Compound  Space group  Functional  Calculated smallest direct band-gap energy E_g,dir [eV]  Calculated band gap in the presence of spin-orbit coupling [eV]
sodium indium telluride NaInTe2  No. 122  HSE06  2.12  1.91